DFT results

DFT (r2SCAN) predicts that the (201) surface of Nb2WB2 (P4/mbm) has a surface formation energy of 3.23 J/m2.

DFT (r2SCAN) predicts that the (130) Mg$_{6}$RhSn$_{10}$SbO$_{30}$ surface (Cm) has a surface formation energy of 0.93 J/m2.

DFT (r2SCAN) predicts that the (101) Hf$_{8}$N surface (Pnnm) has a surface formation energy of 2.31 J/m2.

DFT (r2SCAN) gives the (20-1) surface of BaCu3PaSe5 (C2/m) (remark: may be polar) a surface formation energy of 0.40 J/m2.

DFT (r2SCAN) predicts that the (110) surface of Sr4Ti3GeO12 (P4/mnc) has a surface formation energy of 1.26 J/m2.

DFT (r2SCAN) gives the (101) Ca$_{4}$WO$_{7}$ surface (P2$_{1}$) a surface formation energy of 1.16 J/m2.

DFT (r2SCAN) predicts that the (011) ordered Hf$_{0.5}$Ti$_{0.5}$O$_{2}$ surface (P2/c) has a surface formation energy of 1.43 J/m2.

r²SCAN+rVV10 gives the (20$\bar{2}$1) Cs$_{2}$Ba surface (P6$_{3}$/mmc) (remark: perhaps lowered by a distortion) a surface formation energy of 0.16 J/m2.

DFT (r2SCAN) gives the (112) CrW$_{2}$N$_{3}$ surface (Cmcm) a surface formation energy of 2.23 J/m2.

r²SCAN+rVV10 predicts that the (101) silicon ditelluride surface (I$\bar{4}$2d) has a surface formation energy of 0.50 J/m2.

DFT (r2SCAN) predicts that the (120) Ca$_{2}$PbSnSi$_{2}$O$_{10}$ surface (P2$_{1}$) (remark: may be polar) has a surface formation energy of 1.08 J/m2.

DFT (r2SCAN) gives the (112) SrZn$_{11}$ surface (I4$_{1}$/amd) a surface formation energy of 1.15 J/m2.